Computed values

crystal, space group, case, theory, remark, result
L12 AuCu3, -, -, N12, -, density of states within about 0.4 eV of the Fermi level 0.276 states/eV per atom
MnAg6Pt2, Immm, -, DFT-PBEsol, -, density of states within about 0.4 eV of the Fermi level 0.308 states/eV per atom; spin polarisation near the Fermi level -4.84 %; largest spin moment on one atom 3.984 μB; energy of mixing from MnPt8 and MnAg8 in the I4/mmm structure 5.767 meV/atom
pentaniobium trisilicide, Fmmm, "zinc at the niobium position (site 3 of 3), substituted fraction x = 1/20", DFT-HSE06, -, density of states within about 0.4 eV of the Fermi level 0.293 states/eV per atom
TiPt9Pd2, P4/mmm, "cadmium at the palladium position, substituted fraction x = 1/4", DFT-HSE06, -, density of states within about 0.4 eV of the Fermi level 0.730 states/eV per atom
Zr2Rh3Si, R-3m, "As substituting for Si, 1 in 4", DFT-r2SCAN, -, density of states within about 0.4 eV of the Fermi level 0.655 states/eV per atom
Sc4TaP4N, Immm, -, DFT-PBEsol, -, density of states within about 0.4 eV of the Fermi level 0.271 states/eV per atom
TiRuNiAl, Pmmm, "gold at the ruthenium position, substituted fraction x = 1/8", DFT-HSE06, -, density of states within about 0.4 eV of the Fermi level 0.497 states/eV per atom
Cr3Rh5, Amm2, -, DFT-PBEsol, doubtful, density of states within about 0.4 eV of the Fermi level 0.954 states/eV per atom; shear modulus (Hill average) 154.5 GPa; Young's modulus (Hill average) 388.1 GPa; largest spin moment on one atom 0.994 μB; Poisson's ratio (Hill average) 0.256; longitudinal speed of sound in a polycrystal 6.554 km/s
Ag2TeSe4, Pbam, -, r2SCAN+rVV10, -, density of states within about 0.4 eV of the Fermi level 0.408 states/eV per atom
YScPt2, P21/m, -, OFR2, -, density of states within about 0.4 eV of the Fermi level 0.540 states/eV per atom
Zr2CuGe4, Cmcm, -, DFT-HSE06, -, density of states within about 0.4 eV of the Fermi level 0.237 states/eV per atom
In3Al5N6P2, P3m1, -, optB88-vdW, -, density of states within about 0.4 eV of the Fermi level 0.061 states/eV per atom
Y3O, P6322, "neutral yttrium self-interstitial, simulation box of 24 atoms", MS-B86bl, -, density of states within about 0.4 eV of the Fermi level 0.921 states/eV per atom
B20 PtAl, P213, -, optB88-vdW, -, density of states within about 0.4 eV of the Fermi level 0.243 states/eV per atom
La2PdNi4Sb3, P-4m2, "neutral nickel-on-antimony antisite defect (4-fold site), simulation box of 30 atoms", DFT-PBEsol, -, density of states within about 0.4 eV of the Fermi level 0.819 states/eV per atom
PtIn2, Fm-3m, "Hf substituting for In, 1 in 16", r2SCAN+SOC, -, density of states within about 0.4 eV of the Fermi level 0.438 states/eV per atom
tantalum disilicide, P3212, "lead at the tantalum position, substituted fraction x = 1/9", SCAN, -, density of states within about 0.4 eV of the Fermi level 0.301 states/eV per atom
V2MoB6, P6/mmm, -, r2SCAN-L, -, density of states within about 0.4 eV of the Fermi level 0.440 states/eV per atom
K2CuPbN6O12, Fmmm, "neutral missing nitrogen atom, simulation box of 44 atoms", DFT-r2SCAN, doubtful: this method may have relaxed the cell to another structure than the given one, density of states within about 0.4 eV of the Fermi level 0.072 states/eV per atom; spin polarisation near the Fermi level -80.16 %; largest spin moment on one atom 0.540 μB
ZnVAlO4, Imma, -, DFT-r2SCAN, -, density of states within about 0.4 eV of the Fermi level 0.197 states/eV per atom; spin polarisation near the Fermi level 100 %; largest spin moment on one atom 1.643 μB
LaPt4Ni, P-31m, "iridium at the platinum position (6-fold site), substituted fraction x = 1/24", SOGGA11, -, density of states within about 0.4 eV of the Fermi level 0.799 states/eV per atom
Ba2PtInO6, Fm-3m, -, DFT-PBEsol, -, density of states within about 0.4 eV of the Fermi level 0.558 states/eV per atom
YAlSi, P31m, -, HISS, -, density of states within about 0.4 eV of the Fermi level 0.311 states/eV per atom
MgRhPtAl, F-43m, "iron at the rhodium position, substituted fraction x = 1/8", DFT-HSE06, doubtful, density of states within about 0.4 eV of the Fermi level 0.217 states/eV per atom